{"compound": "PbCePdS₃", "space_group": "P2₁/m, monoclinic", "method": "r²SCAN", "Ce-projected spin moment magnitude from a calculation with spin-orbit coupling [Bohr magnetons]": 0.84}
{"compound": "Y₄Co₃C₅", "space_group": "C2/m, monoclinic", "method": "r²SCAN", "maximum ρλ over the transport axes [×10⁻¹⁶ Ω m²]": 52.0, "current spin polarization [%]": 66}
{"compound": "Zr₂Ir₃Al", "space_group": "P6₃/mmc, hexagonal", "method": "r²SCAN", "average partial charge on zirconium by Bader partitioning [e]": 1.68, "average partial charge on iridium by Bader partitioning [e]": -1.79, "average partial charge on aluminum by Bader partitioning [e]": 2.02}
{"compound": "BiCuS₂", "space_group": "R3̄m, rhombohedral", "method": "r²SCAN+rVV10", "E above hull [meV atom⁻¹]": 130, "cohesive energy per atom [eV/atom]": 3.45, "crystal density [g/cm^3]": 5.23, "ΔEf with SOC [eV/atom]": -0.157, "measured": "BiCuS2 (Pnma): formation enthalpy = -138.2 kJ/mol (298 K, EMF); BiCuS2 (emplectite, Pnma): density = 6.393 g/cm³ (single crystal, X-ray density, X-ray diffraction)"}
{"compound": "Hf₂Rh₃Pd₃", "space_group": "Pmmm, orthorhombic", "method": "r²SCAN", "magnetization [T]": 0.098, "spin polarization at EF [%]": -1}
{"compound": "La₂Ir₃AgGa₄", "space_group": "P4̄m2, tetragonal", "method": "r²SCAN", "imaginary dielectric function ε2 (interband only) at 3 eV": 12, "imaginary dielectric function ε2 (interband only) at 5 eV": 6.8}
{"compound": "Hg5O4Cl2", "space_group": "Ibam", "method": "r²SCAN", "5d-projected electron count per Hg site in the occupied bands": 9.8, "Hg 5d-band center vs. VBM (occupied states) [eV]": -5.38, "2p-projected electron count per O site in the occupied bands": 5.1, "O 2p-band center vs. VBM (occupied states) [eV]": -2.85, "3p-projected electron count per Cl site in the occupied bands": 5.7, "Cl 3p-band center vs. VBM (occupied states) [eV]": -1.77}
{"compound": "Ca₂Cu₂Ge", "space_group": "C2/c, monoclinic", "method": "r²SCAN", "PDOS(EF) of calcium 3d orbitals per eV per atom of Ca": 0.27, "PDOS(EF) of copper 3d orbitals per eV per atom of Cu": 0.041, "PDOS(EF) of germanium 4s orbitals per eV per atom of Ge": 0.018, "PDOS(EF) of germanium 4p orbitals per eV per atom of Ge": 0.16}
{"compound": "Mg5Au6Zn", "space_group": "Immm", "method": "r²SCAN", "average volume per atom [Å³/atom]": 17.2}
{"compound": "CaPt2ZnAl", "space_group": "I-4m2", "method": "r²SCAN", "mean interband ε″ (800–2500 nm)": 30}
{"compound": "Rh₅Ga₄Ge", "space_group": "P4/mmm, tetragonal", "method": "r²SCAN", "imaginary dielectric function ε2 (interband only) at 0.5 eV": 79, "imaginary dielectric function ε2 (interband only) at 0.75 eV": 34, "imaginary dielectric function ε2 (interband only) at 1 eV": 25, "imaginary dielectric function ε2 (interband only) at 1.25 eV": 19, "imaginary dielectric function ε2 (interband only) at 1.5 eV": 17, "imaginary dielectric function ε2 (interband only) at 2 eV": 15}
{"compound": "V6Ga2P", "space_group": "P-62m", "method": "r²SCAN", "3d-projected electron count per V site in the occupied bands": 4.0, "centroid of the occupied V 3d PDOS (EF = 0) [eV]": -1.72, "4s-projected electron count per Ga site in the occupied bands": 1.2, "centroid of the occupied Ga 4s PDOS (EF = 0) [eV]": -7.04, "4p-projected electron count per Ga site in the occupied bands": 2.6, "centroid of the occupied Ga 4p PDOS (EF = 0) [eV]": -2.81}